First-principles data

Mn3FeB4 in Pc was studied in r²SCAN (remark: doubtful: it includes the strain energy of another functional's geometry), where its excess enthalpy over a mechanical mixture of I41/amd MnB and I41/amd FeB equals -24.60 meV per atom.